{"formula": "Fm-3m NaI(100) on Pm-3m Na3OCl(100)", "xc": "r2SCAN+rVV10", "work of separation (WoS) [J/m2]": 0.901, "shortest interfacial contact distance [Å]": 2.28, "interface dipole Δ [eV]": 0.598}
{"formula": "tetragonal RuO2(110)/cubic Cu(111), fit 3", "xc": "r2SCAN+rVV10", "work of separation (WoS) [J/m2]": 1.97, "shortest interfacial contact distance [Å]": 1.87, "interfacial contact potential [eV]": 0.589}
{"formula": "trigonal MgCl2(0001)/tetragonal AuBr(001)", "xc": "r2SCAN+rVV10", "work of separation (WoS) [J/m2]": 0.160, "shortest interfacial contact distance [Å]": 3.45, "interface dipole Δ [eV]": 0.0147}
{"formula": "hexagonal C(0001)/trigonal SnS2(0001)", "xc": "r2SCAN+rVV10", "remark": "this method failed a lab check: work of separation", "work of separation (WoS) [J/m2]": 0.328}
{"formula": "cubic FeS2(100)/orthorhombic HfGeTe4(010)", "xc": "r2SCAN+rVV10", "work of separation (WoS) [J/m2]": 0.433, "shortest interfacial contact distance [Å]": 2.61, "interface dipole Δ [eV]": 0.446}
{"formula": "cubic ScAl3(110)/tetragonal NbTe4(100)", "xc": "r2SCAN+rVV10", "work of separation (WoS) [J/m2]": 1.31, "shortest interfacial contact distance [Å]": 2.57, "interfacial contact potential [eV]": -1.39}
{"formula": "tetragonal SrZnF4(112)/monoclinic YNbO4(010)", "xc": "r2SCAN+rVV10", "work of separation (WoS) [J/m2]": 1.49, "shortest interfacial contact distance [Å]": 1.93, "interface dipole Δ [eV]": 0.00506}
{"formula": "cubic TiRe(100)/cubic MgO(100), fit 2", "xc": "r2SCAN+rVV10", "remark": "this method failed a lab check: work of separation", "work of separation (WoS) [J/m2]": 2.52}
{"formula": "cubic NaBr(100)/tetragonal AuI(001)", "xc": "r2SCAN+rVV10", "work of separation (WoS) [J/m2]": 0.179, "shortest interfacial contact distance [Å]": 3.91, "interface dipole Δ [eV]": 0.0611}
{"formula": "P63mc BeO(10-10) on P63mc GaN(10-10)", "xc": "r2SCAN+rVV10", "work of separation (WoS) [J/m2]": 0.866, "interface dipole Δ [eV]": -0.214}
{"formula": "rhombohedral Sb(01-15)/cubic SrS(100)", "xc": "r2SCAN+rVV10", "remark": "this method failed a lab check: work of separation", "work of separation (WoS) [J/m2]": 0.316}
{"formula": "cubic SrTiO3(100)/tetragonal PrSF(001)", "xc": "r2SCAN+rVV10", "work of separation (WoS) [J/m2]": 0.972, "shortest interfacial contact distance [Å]": 2.58, "interface dipole Δ [eV]": 0.315}
{"formula": "cubic PbS(110)/rhombohedral GeTe(11-20)", "xc": "r2SCAN+rVV10", "work of separation (WoS) [J/m2]": 0.918, "shortest interfacial contact distance [Å]": 2.47, "interface dipole Δ [eV]": -0.746}
{"formula": "orthorhombic Sr2Sn(100)/tetragonal CuInS2(103)", "xc": "r2SCAN+rVV10", "work of separation (WoS) [J/m2]": 1.70, "shortest interfacial contact distance [Å]": 2.71, "interface dipole Δ [eV]": -3.46}
{"formula": "orthorhombic CaTiO3(010)/cubic BaTe(100)", "xc": "r2SCAN+rVV10", "work of separation (WoS) [J/m2]": 0.652, "shortest interfacial contact distance [Å]": 2.65, "interface dipole Δ [eV]": 0.124}
{"formula": "hexagonal Ta2GaC(0001)/hexagonal AlN(0001)A", "xc": "r2SCAN+rVV10", "remark": "this method failed a lab check: work of separation", "work of separation (WoS) [J/m2]": 4.55}
{"formula": "cubic SrF2(110)/tetragonal InGaAs2(100) [zincblende (110)]", "xc": "r2SCAN+rVV10", "work of separation (WoS) [J/m2]": 0.687, "shortest interfacial contact distance [Å]": 2.27, "interface dipole Δ [eV]": -1.93}
{"formula": "orthorhombic LaScO3(100)/cubic PbTe(110)", "xc": "r2SCAN+rVV10", "work of separation (WoS) [J/m2]": 0.574, "shortest interfacial contact distance [Å]": 2.35, "interface dipole Δ [eV]": -0.484}
{"formula": "cubic Si(111)/trigonal BaMg2Bi2(0001)", "xc": "r2SCAN+rVV10", "work of separation (WoS) [J/m2]": 1.34, "shortest interfacial contact distance [Å]": 2.51, "interface dipole Δ [eV]": 1.47}
{"formula": "cubic CuS2(100)/cubic NaCl(100)", "xc": "r2SCAN+rVV10", "remark": "this method failed a lab check: work of separation", "work of separation (WoS) [J/m2]": 0.355}
{"formula": "bilayer NbS2Br2", "xc": "r2SCAN+rVV10", "reversible work of separation per unit interface area [J/m2]": 0.220, "shear stiffness [GPa/nm]": 10.4, "spacing between the closest atomic planes of the two layers [Å]": 2.48}
{"formula": "hexagonal Ti(10-11)/cubic ZnS(110)", "xc": "r2SCAN+rVV10", "remark": "this method failed a lab check: work of separation", "work of separation (WoS) [J/m2]": 2.62}
{"formula": "Fm-3m MgO(100) on Pn-3m Cu2O(110)", "xc": "r2SCAN+rVV10", "work of separation (WoS) [J/m2]": 1.12, "shortest interfacial contact distance [Å]": 2.10, "interface dipole Δ [eV]": -0.806}
{"formula": "cubic BaTe(100)/tetragonal BaS3(001)", "xc": "r2SCAN+rVV10", "work of separation (WoS) [J/m2]": 0.348, "shortest interfacial contact distance [Å]": 3.18, "interface dipole Δ [eV]": -0.0616}